Computed values

DFT (PBEsol) gives the (11-20) TcCs2F6 surface (P-3m1, no. 164) (film thickness 9.3 Å) a vacuum work function of 4.11 eV.
DFT (PBEsol) gives the (100) surface of Mg6AuGa (I4/mmm) (9.8 Å film) a vacuum work function of 3.82 eV.
DFT (r2SCAN) gives the (1 0 0) NbTi2Ge2 surface (P4/mbm, no. 127) (film thickness 6.8 Å) a vacuum work function of 4.07 eV.
WC gives the (100) surface of NiCu2Al (I-4m2) (7.2 Å film) a vacuum work function of 4.62 eV.
DFT-LDA predicts that a (11-20) slab of Hg2La (~8 Å thick) has a vacuum work function of 4.11 eV.
DFT (PBEsol) predicts that the (100) surface of Ta5Au (Cmmm) (3.4 Å film) has a vacuum work function of 3.95 eV.
DFT (PBEsol) predicts that a (110) slab of MoV2 (around 11 angstroms thick, outermost vanadium swapped out for niobium) has a vacuum work function of 4.73 eV.
DFT (r2SCAN) predicts that the (110) surface of BaZn2 (Imma) (10.5 Å film) has a vacuum work function of 2.72 eV.